PBE gives PdIrAl<sub>4</sub> in P4/mmm a volume per atom of 18 Å^3/atom.

PBE+D3(BJ) predicts that AlCl3 in C2/m has an electron band mass of 1.10 m₀.